We ran r2SCAN+rVV10 on r2SCAN geometries on the recoil ejection of Hf from the surface of initially bare amorphous HfO2, then modified (O replaced by 2 Br: 0.8 per nm²) (kick along the outward normal to the Hf atom, which has 5 Hf-O and 1 Hf-Br bonds to the surface and lies 1.65 Å below the highest atom, 1.19 nm² cell at 0 K) (remark: not checked against measurements; a learned potential made the glass) and found that its frozen-geometry removal energy E_rem of neutral Hf is 23.89 eV. When the recoil ejection of H from the surface of Si0.5Ge0.5(100)-(2×1):H surface (initially one H per dimer atom) with HF added at a coverage of 2.4 nm⁻² (kick along the outward normal to the H atom, which has 1 H-Ge bond to the surface and lies 1.66 Å below the highest atom, 1.22 nm² cell at 0 K) is calculated with r2SCAN+rVV10 on r2SCAN geometries (remark: not checked against measurements), the frozen-geometry removal energy E_rem of neutral H is 3.20 eV.